Compound, Symmetry, System, Functional, Remark, Result
L12 TaCo3, Pm-3m, "Ga-on-Ta substitution (GaTa), sublattice concentration 1/8", PBEsol, -, D(E) averaged from about 0.4 eV below to about 0.4 eV above E_F 1.229 states/eV per atom
(1 1 0)-oriented ScSbSe surface, P4/nmm, d_slab = 8.0 Å, SCAN+rVV10, -, D(E) averaged from about 0.2 eV below to about 0.2 eV above E_F 0.506 states/eV per atom
Hf3MnIr2, P4/mmm, "neutral Mn vacancy, 24-atom cell, from the pure elements", TM, doubtful: it includes the strain energy of another functional's geometry, defect formation enthalpy ΔH_f 1.79 eV
Sc2Pd4ZnIn, R-3m, "(10-10) surface, 3.9 Å film", HSE06, -, computed bandgap 0.00 eV
InSnVBr6, P312, -, r²SCAN, -, maximum site-projected spin moment 2.301 μB
(0 1 0)-oriented AgInSe2 surface, Pna2_1, d_slab = 8.5 Å, HSE06, -, electron affinity χ 4.25 eV
ScCrW4, Cm, -, PET-OMat-S (machine-learned potential), -, transverse acoustic velocity v_T in polycrystalline form 2.351 km/s; elastic-constant Debye temperature T_D 311.6 K
PbS, P63/mmc, "(11-20) surface, 8.1 Å film", PBEsol, -, γ_surf 0.36 J m⁻²
ZrSnS3Se, Pmn21, "sheet, 5 layers", LDA, doubtful: the gap is so narrow that the bands may be crossed or inverted, computed minimum direct band gap 0.530 eV
ZrGeO4, I4_1/amd, -, SCAN, -, electron effective mass 0.58 m_e
(1 0 0)-oriented PrRu2P2 surface, I4/mmm, d_slab = 8.1 Å, BEEF-vdW, -, magnetization M 0.45 Bohr magnetons per atom
CuIrS2, P21/m, -, r²SCAN, -, a-axis length 6.199 Å; cell length b 3.582 Å; lattice constant c 6.909 Å
SnSi3C2Ge2, P3m1, "neutral Ge vacancy (VGe) (site 2 of 2), 32-atom cell, chemical potentials of the pure elements", SevenNet-0 (machine-learned potential), -, defect formation enthalpy ΔH_f 0.43 eV
HfZrNb2Sn2, I4mm, "neutral antisite Nb on the Sn sublattice (NbSn) (next to 1 Hf, 4 Nb and 4 Zr), 30-atom cell, chemical potentials of the pure elements", r²SCAN, -, defect formation enthalpy ΔH_f 3.06 eV
Hg3PI3, Pm, "Cd-on-Hg substitution (CdHg) (2-fold site), sublattice concentration 1/12", r²SCAN, -, a-axis length 7.490 Å; cell length b 4.533 Å; lattice constant c 7.547 Å; average nearest-neighbor distance at the doped site 2.539 Å; relative variation of the volume per atom 0.135 %
MgPd4Sb, C2/m, "neutral antisite Sb on the Pd sublattice (SbPd) (next to 2 Mg, 7 Pd and 3 Sb), calculated in a cell of 36 atoms", BEEF-vdW, -, D(E) averaged from about 0.4 eV below to about 0.4 eV above E_F 0.370 states/eV per atom
BaSrAg2Zn2, P-3m1, "neutral Sr vacancy, 24-atom cell, from the pure elements", PET-OMAD-S (machine-learned potential), -, defect formation enthalpy ΔH_f 2.54 eV
(0 1 0)-oriented Hf4O surface, Fdd2, d_slab = 13.9 Å, HISS, -, computed bandgap 0.00 eV
Sc6PtBi2, P31m, "neutral antisite Pt on the Bi sublattice (PtBi), 27-atom cell, chemical potentials of the pure elements", PBEsol, -, defect formation enthalpy ΔH_f -0.36 eV
Ge6SSeTe4, P3m1, -, LDA, -, second-order elastic constant C13 28.53 GPa; second-order elastic constant C33 56.76 GPa; second-order elastic constant C44 33.75 GPa; ν (Hill average) 0.248
(0 0 1)-oriented ScPd4As2 surface, P4_2/mnm, d_slab = 6.0 Å, LDA, doubtful: it includes the strain energy of another functional's geometry, γ_surf 1.54 J m⁻²
V3Cr3W2, R-3m, -, MACE-MPA-0 (machine-learned potential), -, volume 13.6 Å3/atom
(11-20)-oriented InVSe2 surface, P-6m2, d_slab = 4.9 Å, HISS, doubtful, computed bandgap 0.44 eV
Ti3InS6, R-3, "(11-20) surface, 8.7 Å film", PBEsol, doubtful, D(E) averaged from about 0.2 eV below to about 0.2 eV above E_F 0.400 states/eV per atom
Ga6NAs4Sb, Cm, "neutral Ga vacancy (site 3 of 6), 36-atom cell, from the pure elements", PET-OMat-S (machine-learned potential), -, defect formation enthalpy ΔH_f 1.38 eV
FeCo2B, Pnma, "(010) surface, 9.8 Å film", HSE06, doubtful, vacuum work function 3.89 eV
V3Mo5N8, P-3m1, "Cl-on-N substitution (Cl_N) (next to 3 Mo and 3 V), sublattice concentration 1/16", optB88-vdW, -, D(E) averaged from about 0.4 eV below to about 0.4 eV above E_F 0.461 states/eV per atom
ordered Ta0.6Nb0.4, I4/mmm, "neutral Nb vacancy (VNb), Nb-rich case, periodic cell with 25 atoms", PBEsol, -, defect formation enthalpy ΔH_f 3.35 eV
SnGe3Si2N8, R-3m, "B substituting for Si, 1 in 4", r²SCAN, -, net spin magnetic moment per cell 0.970 μB; maximum site-projected spin moment 0.287 μB
Cs2RbNbOF5, I4mm, "In substituting for Nb, 1 in 4", PET-OMat-S (machine-learned potential), -, substitutional energy 1.67 eV
Zr2Pd9Cu, P4/mmm, "neutral antisite Cu on the Pd sublattice (CuPd) (site 2 of 4), calculated in a cell of 24 atoms", r²SCAN, -, D(E) averaged from about 0.4 eV below to about 0.4 eV above E_F 0.486 states/eV per atom
In5Al2As4Sb3, Cm, "neutral Sb vacancy (VSb) (next to 1 Al and 3 In), 28-atom cell, chemical potentials of the pure elements", r²SCAN+SOC, -, defect formation enthalpy ΔH_f 2.69 eV